DFT results

Ir-for-Mo substitution in amorphous Mo2C, mean value over the sites sampled by DFT-r2SCAN (remark: not checked against measurements; a learned potential made the glass; some hops differ from the host atom's; sites were chosen for an easy hop of the host's atom) → binding energy to a neighbouring Mo vacancy (positive if they attract) 0.21 eV, activation energy of the vacancy hop relative to Mo's own (barrier difference less binding) -0.26 eV
orthorhombic Ga (space group Cmce), r2SCAN-optimized geometry with lattice parameters a < c < b by PBEsol + Boltzmann transport with a constant relaxation time (remark: the same calculation in r2SCAN missed its lab check on Hall coefficients for a constant mean free path; a component's sign depends on the scattering that is assumed; so anisotropic that a polycrystal's value can lie far from the mean) → ordinary weak-field Hall coefficient at 295 K (negative if electron-like) (field along a) -4.57 ×10⁻¹⁰ m³/C, ordinary weak-field Hall coefficient at 295 K (negative if electron-like) (field along b) -1.48 ×10⁻¹⁰ m³/C, ordinary weak-field Hall coefficient at 295 K (negative if electron-like) (field along c) -2.73 ×10⁻¹⁰ m³/C, ordinary weak-field Hall coefficient at 295 K (negative if electron-like) (averaged over directions) -2.93 ×10⁻¹⁰ m³/C